Q: What does DFT-r2SCAN give for an O atom (bonded to 4 In; 3.96 Å from the defect) at interstitial H (charge +1; as a hydroxyl; nearest metals In at 2.6 Å, In at 2.6 Å, In at 2.7 Å, In at 3.1 Å and In at 3.3 Å) in amorphous In2O3 (a-In2O3) (remark: such values missed their lab check; a learned potential made the glass)?
A: The quadrupole coupling C_Q of ¹⁷O is 2.47 MHz and the field-gradient asymmetry η is 0.49.

Q: What does RPBE ΔSCF on r2SCAN+rVV10 geometries give for an N atom (bonded to 2 C and Si) of intact adsorbed SiMe3(NEt2) on Ru(0001) surface with a 1/4 ML p(2×2) oxygen adlayer in hcp hollow sites (surface concentration Γ = 0.99 nm⁻²) (remark: its lab check passed, but had no case like this; the hole is probably overscreened in this small cell)?
A: The core-level N 1s binding energy (from the Fermi level, calibrated to one measured line) is 398.08 eV.

Task: estimate the DFT-r2SCAN result for missing oxygen atom in an amorphous InGaZnO4 network quenched at 270 K/ps (mean over samples, Fermi level at the conduction band minimum, against ½O2) (remark: a learned potential made the glass; not checked against measurements).
Answer: lowest formation energy plus long-range migration barrier (charge +2) 3.36 eV

Task: estimate the DFT-r2SCAN result for an O atom (bonded to 4 Zn; to 3 Zn without the defect; 3.91 Å from the defect) at an O vacancy holding one H (charge -1; as H on metal; the missing O was bonded to 4 Zn; nearest metals Zn at 1.1 Å, Zn at 1.6 Å, Zn at 2.2 Å, Zn at 3.2 Å and Zn at 3.3 Å) in a-InGaZnO (In:Ga:Zn = 1:1:4) (remark: not checked against measurements; a learned potential made the glass; metals trap two of the electrons, and in HSE06 such forms are almost never as stable as charge +1; includes a lasting rearrangement of the glass; without the cell's charged background, about 0.2 eV higher per unit of positive charge; with the core hole its sign may differ).
Answer: initial-state O 1s binding-energy shift (relative to its element's mean in the defect-free film) -0.20 eV and initial-state O 1s binding-energy shift (relative to the same atom without the defect) 0.46 eV

Task: estimate the DFT-PBEsol result for the Σ = 33 (714) symmetric tilt boundary about the [11-2] axis in fcc Al (remark: the same calculation in r2SCAN missed its lab check).
Answer: grain boundary energy 0.565 J/m²

Q: What does rev-vdW-DF2//r2SCAN+rVV10 give for AlCl3 adsorbed on zinc-blende ZnS(110), with one H2S for each top Zn, a third of them split into SH and H (0.82 intact molecules per nm²) (remark: not checked against measurements)?
A: The adsorption energy (against half a free Al2Cl6 molecule) is -0.84 eV.

Task: estimate the DFT-r2SCAN result for an In atom (bonded to 6 O; 3.38 Å from the defect) at interstitial H (charge -1; as H on metal; nearest metals Zn at 1.6 Å, In at 1.8 Å, In at 3.2 Å, In at 3.4 Å and Ga at 3.5 Å) in a-InGaZnO (In:Ga:Zn = 2:1:1) (remark: not checked against measurements; a learned potential made the glass; usually not the lowest form at this charge; includes a lasting rearrangement of the glass; without the cell's charged background, about 0.2 eV higher per unit of positive charge; with the core hole its sign may differ).
Answer: initial-state In 1s binding-energy shift (relative to its element's mean in the defect-free film) -0.09 eV and initial-state In 1s binding-energy shift (relative to the same atom without the defect) -0.01 eV

Q: What does HISS give for one H substituting for O in amorphous In-Ga-Zn oxide (In:Ga:Zn = 3:1:1) (remark: a learned potential made the glass; not checked against measurements; in r2SCAN it would probably ionise first at some sites)?
A: The standard deviation over sites of the lowest single-hop barrier (charge +1, from H on metal to a hydroxyl) is 0.42 eV and the standard deviation over sites of the lowest single-hop barrier (charge +1, H moves among the metals) is 0.72 eV.

Task: estimate the DFT-r2SCAN result for a Zn atom (bonded to 4 O; 2.50 Å from the defect) at interstitial H (charge +1; as a hydroxyl; nearest metals Zn at 2.5 Å, Zn at 2.5 Å, Zn at 2.6 Å, Zn at 2.7 Å and Zn at 2.8 Å) in amorphous ternary oxide containing indium and zinc in a mole ratio of 1 to 5 (remark: not checked against measurements; a learned potential made the glass; includes a lasting rearrangement of the glass; without the cell's charged background, about 0.2 eV higher per unit of positive charge; with the core hole its sign may differ).
Answer: initial-state Zn 1s binding-energy shift (relative to its element's mean in the defect-free film) 0.03 eV and initial-state Zn 1s binding-energy shift (relative to the same atom without the defect) 0.11 eV

Task: estimate the DFT-r2SCAN result for an O atom (bonded to 1 In and 2 Ga; 3.56 Å from the defect) at an O vacancy (charge +2; the missing O was bonded to 2 In and 1 Ga; nearest metals In at 2.1 Å, In at 2.7 Å, Ga at 3.0 Å, Ga at 3.1 Å and Ga at 3.2 Å) in amorphous ternary oxide containing indium and gallium in a mole ratio of 1 to 1 (remark: not checked against measurements; a learned potential made the glass; includes a lasting rearrangement of the glass; without the cell's charged background, about 0.2 eV higher per unit of positive charge; with the core hole its sign may differ).
Answer: initial-state O 1s binding-energy shift (relative to its element's mean in the defect-free film) -0.26 eV and initial-state O 1s binding-energy shift (relative to the same atom without the defect) -0.11 eV

Task: estimate the RPBE result for diffusion of the Al vacancy along the coincidence interface of Al-terminated θ-CuAl2(001) with TiN(001) (matched at 1:4 surface cells, rotated by 0°, TiN strained by 0.3% and 0.3%) (remark: the same calculation in r2SCAN missed its lab check; an idealized interface).
Answer: segregation energy from the same defect in bulk CuAl2 (negative if bound) -0.38 eV

Q: What does r2SCAN with a full core hole give for an O atom (neighbours Ga at 1.86 Å (which has 4 O), In at 2.05 Å (5 O), In at 2.10 Å (5 O)) in a-InGaZnO (In:Ga:Zn = 4:1:1) (pristine structure from quench run 3, 1 eV line broadening, absolute energy scale set by the measured peak of ZnO) (remark: not checked against measurements; a learned potential made the glass)?
A: The peak cross-section of the O K-edge absorption (1st of 4 peaks) is 1.02 Mb, the peak cross-section of the O K-edge absorption (2nd of 4 peaks) is 0.68 Mb, the peak cross-section of the O K-edge absorption (3rd of 4 peaks) is 0.53 Mb and the peak cross-section of the O K-edge absorption (4th of 4 peaks) is 0.55 Mb.

Task: estimate the scalar-relativistic MP2 result for an isolated neutral Cl–Fe atom pair (lowest potential curve found, separated-atom asymptote set to zero) (remark: not checked against measurements).
Answer: interaction energy (0.5 Å apart) 861.8 eV, interaction energy (0.6 Å apart) 499.4 eV, interaction energy (0.7 Å apart) 282.0 eV, interaction energy (0.8 Å apart) 158.1 eV, interaction energy (0.9 Å apart) 92.70 eV and interaction energy (1 Å apart) 57.72 eV

Task: estimate the r2SCAN with semicore states result for a Ga atom (bonded to 4 O at 1.81 to 1.89 Å) (the higher in coupling of 2 such) in amorphous ternary oxide containing indium and gallium in a mole ratio of 1 to 5 (pristine, quenched model 2) (remark: such values missed their lab check; a learned potential made the glass).
Answer: quadrupole coupling C_Q of ⁷¹Ga 19.8 MHz

Q: What does PBE0-D3(BJ) give for the gas-phase reaction Ru(dmbd)(CO)3 → Ru(CO)3 + dmbd (dmbd: 2,3-dimethylbutadiene) (remark: not checked against measurements)?
A: The reaction enthalpy at 298 K is 277.6 kJ/mol and the reaction entropy at 298 K and 1 bar is 202 J/(mol K).

Q: What does r2SCAN with HSE06 band edges give for Zn(i) in B20 ruthenium monosilicide (remark: an unsure finite-size correction; a lower state may be missing; spin-orbit coupling matters here, and is left out; this method missed its lab check)?
A: The transition level above valence band (+2/+1) is 0.42 eV and the transition level below conduction band (+2/+1) is 0.33 eV.

Q: What does rev-vdW-DF2 give for the CH3O/C54-TiSi2(131) adlayer (Si/Ti-terminated substrate, axes a < b < c) (cell cross-section 1.11 nm^2) (remark: the surface itself rearranges; at best metastable in rev-vdW-DF2; may be far too high, as forms that rebuild the surface were set aside)?
A: The work function (12.7 per nm²) is 2.65 eV, the mean Bader charge per adsorbate (12.7 per nm²) is -0.78 e, the work function (13.6 per nm²) is 2.59 eV and the mean Bader charge per adsorbate (13.6 per nm²) is -0.76 e.

Task: estimate the B2GP-PLYP-D3(BJ)//ωB97X-D3(BJ) result for I⁺ fragment ion production via e⁻ + AsO2I → AsO2 + I⁺ + 2e⁻ in the gas phase (remark: not checked against measurements).
Answer: thermochemical threshold energy at 0 K 11.84 eV

Q: What does scalar-relativistic r2SCAN give for an isolated neutral Na–S atom pair (lowest state identified, negative values mean the sulfur end is negative)?
A: The dipole moment (1.5 Å apart) is -5.54 D, the dipole moment (1.6 Å apart) is -5.91 D, the dipole moment (1.8 Å apart) is -6.45 D, the dipole moment (2 Å apart) is -6.96 D and the dipole moment (2.2 Å apart) is -7.57 D.

Task: estimate the HSE06-D3(BJ)//r2SCAN+rVV10 with a CCSD(T) cluster correction result for the reaction SiH3Cl(g) → SiH3* + Cl* (dissociative adsorption) at the two atoms of the upper terrace's last dimer (bare Si and bare Si) on otherwise H-covered Si(001)-2×1 with rebonded SB steps (4.73 nm² cell) (remark: not checked against measurements).
Answer: adsorption energy before reaction (negative if bound) -0.26 eV and reaction energy (from the separated reactants to the product) -2.25 eV

Q: What does DFT-PBEsol give for the (312) face of cubic molybdenum (Mo) in Im-3m, cubic (non-reconstructed, misoriented from the (211) plane) (remark: not checked against measurements)?
A: The work function is 4.29 eV.
In the lab, Mo (bcc, Im-3m) shows a work function of 4.6 eV.

Q: What does ωB97M-V//ωB97X-D3(BJ) give for gaseous Sn(vinyl)4 (name: tetravinyltin) (remark: not checked against measurements; the ion is at best metastable)?
A: The adiabatic electron affinity is -0.39 eV and the anion vertical detachment energy is 0.85 eV.

Q: What does r2SCAN+rVV10 give for Zn on Rh(100) in pseudomorphic registry (1-monolayer film)?
A: The work function is 4.06 eV, the shortest distance from the first layer to substrate Rh is 2.57 Å, the Bader charge per atom of the first layer is 0.23 e and the magnitude of the top layer's Hirshfeld spin moment per atom is 0.00 μB.

Task: estimate the ωB97M-V//ωB97X-D3(BJ) result for the neutral loss of SiHClI from rearranged gaseous SiHClI2⁺ yielding I⁺ (remark: not checked against measurements).
Answer: dissociation energy at 0 K 3.97 eV